## LiCoS2 (space group P-3m1)
r2SCAN meta-GGA results
energy separation between the two highest valence bands: 0.12 eV

## CaLiO4V (space group #63)
r2SCAN meta-GGA results
energy separation between the two highest valence bands: 0.00 eV